Simulation summary

Calculations on TcKF₆ (space group P4₂/mcm) with r2SCAN+rVV10 (remark: the magnetic order is undecided) yield a net magnetization of 0.00 μB per atom.
With r2SCAN+rVV10, we obtain for cubic potassium hexabromostannate(IV) (space group Fm3̄m) a net magnetization of 0.00 μB per atom.
With r2SCAN, we obtain for FeThB (space group I4₁md) a largest local moment of 2.14 Bohr magnetons, a spontaneous magnetization of 0.00 T, a magnitude of the spin polarization at the Fermi level of 0.0 % and a FM stabilisation energy against the most favourable competing order of -147.9 meV per magnetic atom.
With r2SCAN+D4, we obtain for SiPH₆I (space group Cm) a ΔHf of -0.07 eV per atom.